compound	space group	functional	remark	result
BrCs4F3	Pmmm, orthorhombic	DFT-LDA	doubtful	harmonic mean of the directional hole effective masses 0.789 m_e
AcAt3	P63/m, hexagonal	DFT (PBEsol)	-	harmonic mean of the directional hole effective masses 0.415 m_e; arithmetic mean of the Voigt and Reuss shear moduli 11.14 GPa; Hill Young's modulus EH 28.64 GPa; elastic modulus C11 31.66 GPa; elastic modulus C12 11.87 GPa